compound & system & method & remark & result \\
\hline
amorphous In-Ga-Zn-O (In:Ga:Zn = 4:1:1) & mean spectrum of 32 random O atoms, defect-free model, absolute energies fixed by the experimental peak of ZnO, 1 eV broadening applied & LAK with a full core hole on r2SCAN geometries & such values missed their lab check; a learned potential made the glass & onset of the O K-edge absorption (where the cross-section reaches 0.25 Mb) 531.68 eV; centroid of the O K-edge absorption (over 528 to 548 eV) 538.33 eV; peak energy of the O K-edge absorption (1st of 2 peaks) 533.8 eV; peak energy of the O K-edge absorption (2nd of 2 peaks) 537.4 eV \\
a-InGaZnO4 cooled at a rate of 270 × 10¹² K/s & O atom (neighbours Ga at 1.92 Å (which has 4 O), Zn at 2.03 Å (4 O), Zn at 2.07 Å (3 O), In at 2.12 Å (5 O); 2.48 Å from the defect) at an O vacancy (charge 0; the missing O was bonded to 2 In and 1 Zn; nearest metals Zn at 1.7 Å, In at 1.9 Å, In at 2.4 Å, Zn at 2.9 Å and Zn at 3.1 Å), 1 eV smearing, energy calibration from the experimental ZnO peak position & LAK with a full core hole on r2SCAN geometries & such values missed their lab check; a learned potential made the glass & onset of the O K-edge absorption (where the cross-section reaches 0.25 Mb) 531.81 eV; centroid of the O K-edge absorption (over 528 to 548 eV) 538.13 eV; peak energy of the O K-edge absorption (the only peak) 537.5 eV \\
amorphous In-Ga-Zn oxide (In:Ga:Zn = 2:2:1) & O atom (neighbours Ga at 1.85 Å (which has 4 O), In at 2.09 Å (6 O), In at 2.11 Å (6 O)), defect-free, quenched sample 4, 1 eV broadening, energy scale calibrated to ZnO's measured peak & r2SCAN with a full core hole & such values missed their lab check; a learned potential made the glass & onset of the O K-edge absorption (where the cross-section reaches 0.25 Mb) 531.79 eV; centroid of the O K-edge absorption (over 528 to 548 eV) 538.54 eV; peak energy of the O K-edge absorption (1st of 5 peaks) 533.5 eV; peak energy of the O K-edge absorption (2nd of 5 peaks) 537.8 eV; peak energy of the O K-edge absorption (3rd of 5 peaks) 539.5 eV; peak energy of the O K-edge absorption (4th of 5 peaks) 543.2 eV \\
amorphous In-Zn mixed oxide with a molar In-to-Zn ratio of 1:3 & O atom (neighbours Zn at 1.96 Å (which has 4 O), In at 2.18 Å (6 O), In at 2.26 Å (6 O), In at 2.38 Å (6 O); 3.27 Å from the defect) at an O vacancy (charge 0; the missing O was bonded to 1 In and 3 Zn; nearest metals Zn at 1.8 Å, Zn at 1.8 Å, Zn at 1.8 Å, In at 2.2 Å and Zn at 3.1 Å), 1 eV smearing, energy calibration from the experimental ZnO peak position & LAK with a full core hole on r2SCAN geometries & such values missed their lab check; a learned potential made the glass; includes a lasting rearrangement of the glass & onset of the O K-edge absorption (where the cross-section reaches 0.25 Mb) 531.02 eV; centroid of the O K-edge absorption (over 528 to 548 eV) 538.14 eV; peak energy of the O K-edge absorption (1st of 2 peaks) 532.4 eV; peak energy of the O K-edge absorption (2nd of 2 peaks) 537.8 eV \\
amorphous In-Ga-Zn-O (In:Ga:Zn = 1:2:1) & O atom (neighbours Ga at 1.89 Å (which has 4 O), Zn at 1.97 Å (4 O), Zn at 2.06 Å (4 O), In at 2.15 Å (5 O)), quenched sample no. 2, free of defects, convolved with a 1 eV broadening function, energies calibrated on the observed peak of ZnO & LAK with a full core hole on r2SCAN geometries & such values missed their lab check; a learned potential made the glass & onset of the O K-edge absorption (where the cross-section reaches 0.25 Mb) 532.39 eV; centroid of the O K-edge absorption (over 528 to 548 eV) 538.44 eV; peak energy of the O K-edge absorption (1st of 2 peaks) 534.4 eV; peak energy of the O K-edge absorption (2nd of 2 peaks) 537.7 eV \\
glassy In2O3 & O atom (neighbours In at 2.12 Å (which has 5 O), In at 2.13 Å (5 O), In at 2.19 Å (6 O), In at 2.26 Å (6 O)), quenched sample no. 4, free of defects, convolved with a 1 eV broadening function, energies calibrated on the observed peak of ZnO & LAK with a full core hole on r2SCAN geometries & such values missed their lab check; a learned potential made the glass & onset of the O K-edge absorption (where the cross-section reaches 0.25 Mb) 531.82 eV; centroid of the O K-edge absorption (over 528 to 548 eV) 538.14 eV; peak energy of the O K-edge absorption (1st of 3 peaks) 533.5 eV; peak energy of the O K-edge absorption (2nd of 3 peaks) 538.2 eV; peak energy of the O K-edge absorption (3rd of 3 peaks) 546.0 eV \\
amorphous In-Ga-Zn oxide (In:Ga:Zn = 1:3:6) & O atom (neighbours Zn at 1.98 Å (which has 4 O), Zn at 2.01 Å (3 O), Zn at 2.03 Å (4 O), In at 2.09 Å (4 O)), defect-free, quenched sample 1, 1 eV broadening, energy scale calibrated to ZnO's measured peak & r2SCAN with a full core hole & such values missed their lab check; a learned potential made the glass & onset of the O K-edge absorption (where the cross-section reaches 0.25 Mb) 532.28 eV; centroid of the O K-edge absorption (over 528 to 548 eV) 538.13 eV; peak energy of the O K-edge absorption (1st of 4 peaks) 533.8 eV; peak energy of the O K-edge absorption (2nd of 4 peaks) 536.6 eV; peak energy of the O K-edge absorption (3rd of 4 peaks) 542.5 eV; peak energy of the O K-edge absorption (4th of 4 peaks) 544.9 eV \\
amorphous In-Ga-Zn oxide (In:Ga:Zn = 1:1:4) & mean spectrum of 8 random O atoms, defect-free, quenched sample 1, 1 eV broadening, energy scale calibrated to ZnO's measured peak & r2SCAN with a full core hole & such values missed their lab check; a learned potential made the glass & onset of the O K-edge absorption (where the cross-section reaches 0.25 Mb) 531.88 eV; centroid of the O K-edge absorption (over 528 to 548 eV) 538.61 eV; peak energy of the O K-edge absorption (the only peak) 535.6 eV \\
amorphous In-Ga-Zn-O (In:Ga:Zn = 3:1:1) & O atom (neighbours Zn at 1.96 Å (which has 4 O), Zn at 2.06 Å (5 O), In at 2.08 Å (5 O), Zn at 2.14 Å (4 O)), quenched sample no. 4, free of defects, convolved with a 1 eV broadening function, energies calibrated on the observed peak of ZnO & LAK with a full core hole on r2SCAN geometries & such values missed their lab check; a learned potential made the glass & onset of the O K-edge absorption (where the cross-section reaches 0.25 Mb) 531.17 eV; centroid of the O K-edge absorption (over 528 to 548 eV) 538.44 eV; peak energy of the O K-edge absorption (1st of 4 peaks) 534.1 eV; peak energy of the O K-edge absorption (2nd of 4 peaks) 537.0 eV; peak energy of the O K-edge absorption (3rd of 4 peaks) 540.8 eV; peak energy of the O K-edge absorption (4th of 4 peaks) 544.8 eV \\
amorphous In-Ga-Zn-O (In:Ga:Zn = 1:1:2) & O atom (neighbours Zn at 2.02 Å (which has 4 O), In at 2.15 Å (5 O), In at 2.15 Å (6 O), In at 2.17 Å (5 O)), quenched sample no. 2, free of defects, convolved with a 1 eV broadening function, energies calibrated on the observed peak of ZnO & r2SCAN with half a core hole & such values missed their lab check; a learned potential made the glass & onset of the O K-edge absorption (where the cross-section reaches 0.25 Mb) 531.63 eV; centroid of the O K-edge absorption (over 528 to 548 eV) 538.64 eV; peak energy of the O K-edge absorption (1st of 4 peaks) 533.6 eV; peak energy of the O K-edge absorption (2nd of 4 peaks) 536.8 eV; peak energy of the O K-edge absorption (3rd of 4 peaks) 539.1 eV; peak energy of the O K-edge absorption (4th of 4 peaks) 546.5 eV \\
amorphous In-Ga-Zn oxide (In:Ga:Zn = 4:2:3) & O atom (neighbours Ga at 1.86 Å (which has 4 O), Ga at 1.87 Å (4 O), In at 2.18 Å (6 O)), defect-free, quenched sample 3, 1 eV broadening, energy scale calibrated to ZnO's measured peak & LAK with a full core hole on r2SCAN geometries & such values missed their lab check; a learned potential made the glass & onset of the O K-edge absorption (where the cross-section reaches 0.25 Mb) 532.38 eV; centroid of the O K-edge absorption (over 528 to 548 eV) 538.62 eV; peak energy of the O K-edge absorption (1st of 3 peaks) 534.7 eV; peak energy of the O K-edge absorption (2nd of 3 peaks) 538.2 eV; peak energy of the O K-edge absorption (3rd of 3 peaks) 544.5 eV \\
amorphous In-Ga-Zn oxide (In:Ga:Zn = 1:3:2) & O atom (neighbours Ga at 1.81 Å (which has 4 O), Zn at 1.99 Å (5 O), Zn at 2.03 Å (4 O)), defect-free, quenched sample 1, rearranged to a lower form, 1 eV broadening, energy scale calibrated to ZnO's measured peak & LAK with a full core hole on r2SCAN geometries & such values missed their lab check; a learned potential made the glass & onset of the O K-edge absorption (where the cross-section reaches 0.25 Mb) 531.43 eV; centroid of the O K-edge absorption (over 528 to 548 eV) 538.56 eV; peak energy of the O K-edge absorption (1st of 2 peaks) 533.7 eV; peak energy of the O K-edge absorption (2nd of 2 peaks) 540.8 eV \\